Crystal; System; Functional; Remark; Et − Ev (+2/+1), In0.5Ga0.5As [eV]; Et − Ev (0/-1), In0.5Ga0.5As [eV]; Et − Ev (0/-2), In0.5Ga0.5As [eV]
regular As-As bond with an added S atom near the Al2O3/As-terminated In0.5Ga0.5As(001) interface; 1.2 Å into the In0.5Ga0.5As from interface 1, the upper As-terminated (001) face of In0.5Ga0.5As against Al2O3; r2SCAN; "one site in one model; one charge is only metastable; the passivant doesn't stay bonded at the defect; includes a wider rearrangement of the stack; the same calculation in HSE06 missed its lab check"; -0.37; 0.93; 0.70